Calculated properties

LiDyTi2O6 [R3, rhombohedral]; r²SCAN (remark: 4f moments left out); net spin moment 0.00 μB per atom
Ta3PTe3 [P6_3/m, hexagonal]; r²SCAN; net spin moment 0.00 μB per atom
Ti4Ag7Ga5 [P4/mmm, tetragonal]; r²SCAN+rVV10; net spin moment 0.00 μB per atom
PbZn11P4I12 [Pm]; r²SCAN+rVV10; net spin moment 0.00 μB per atom
tetragonal BaNi2As2 [I4/mmm, tetragonal]; r²SCAN+rVV10; net spin moment 0.00 μB per atom
Lu3RuH8 [Pm-3m, cubic]; GGA-PBE; net spin moment 0.00 μB per atom
Rh3H8 [Pm-3m, cubic]; GGA-PBEsol; net spin moment 0.00 μB per atom
K2MgH4 [I4/mmm, tetragonal]; HSE06+D3; net spin moment 0.00 μB per atom
LiLuTl2 [I4/mmm, tetragonal]; r²SCAN; net spin moment 0.00 μB per atom
BaGe [Cmcm, orthorhombic]; r²SCAN; net spin moment 0.00 μB per atom
AlB [P63/mmc]; r²SCAN+rVV10; net spin moment 0.00 μB per atom
BiBO3 [Cc, monoclinic]; r²SCAN; net spin moment 0.00 μB per atom
LiRhGeO4 [Imma, orthorhombic]; r²SCAN; net spin moment 0.00 μB per atom
Li2CuTaO4 [P2_1/c, monoclinic]; r²SCAN; net spin moment 0.00 μB per atom
CsMgBr3 [Pm-3m, cubic]; r²SCAN+rVV10; net spin moment 0.00 μB per atom
Ho2ZnTiO6 [P2_1/c, monoclinic]; r²SCAN (remark: 4f moments left out); net spin moment 0.00 μB per atom